First-principles data

Compound & Space group & System & Functional & Remark & Surface energy [J/m²] \\
\hline
Ga3Co2 & P-3m1 & (0001) face, treated as non-magnetic & DFT (LDA) & - & 1.7 \\
Cs2HgAlBr6 & Fm-3m & (311) surface & r²SCAN+rVV10 & perhaps lowered by a distortion & 0.2 \\
InF3 & R-3c & (01-12) face & r²SCAN+rVV10 & - & 0.9 \\
ReSc6O12 & R-3 & (0001) face & DFT-r2SCAN & - & 0.9 \\
Sr2HfO4 & P42/ncm & (001) surface & DFT-r2SCAN & - & 0.9 \\
TiTe5 & Cmcm & (010) face & r²SCAN+rVV10 & - & 0.1 \\
Hg3Dy2 & R-3m & (01-18) face & DFT-r2SCAN & - & 0.9 \\
orthorhombic InAgS2 & - & (011) face & r²SCAN+rVV10 & - & 0.6 \\
RuBiO5 & P1 & (001) face & r²SCAN+rVV10 & - & 0.1 \\
Cu3CaS3 & R-3 & (11-23) face & DFT-r2SCAN & - & 0.4 \\
Sr3Nb2O8 & R-3m & (10-11) surface & DFT-r2SCAN & - & 0.6 \\
Ti3O3N2 & Cmcm & (100) face & DFT-r2SCAN & - & 1.1 \\
AuCu3-type In3Y & Pm-3m & (110) face & DFT-r2SCAN & - & 0.8 \\
Y6Se2S & P21/c & (10-3) face & DFT-r2SCAN & - & 0.9 \\
Sn2CdBeP4 & I-4 & (103) face & DFT-r2SCAN & may be polar & 0.8 \\
Cu2GeTeS2 & Imm2 & (010) face & DFT-r2SCAN & - & 0.4 \\